| Formula | Case | Method | Remark | Defect–domain-wall binding energy (positive = attractive) [eV] | Absolute domain-to-domain energy difference of the defect [eV] |
|---|---|---|---|---|---|
| complex of B-for-Ga and Sc-for-Ga substitutions at a (213̄0)-plane 180° domain wall in the wurtzite phase of GaN | IDB*, kink density 1 per 2.5 cells, wall displacement via kink migration, defect charge state q = 0, located at (0.333, 0.667, 0) and (-0.667, -0.333, 0) in the non-polar reference (parent) cell, wall coverage one per 87 Å² | r2SCAN+rVV10 | not checked against measurements | 0.330 | 0.000 |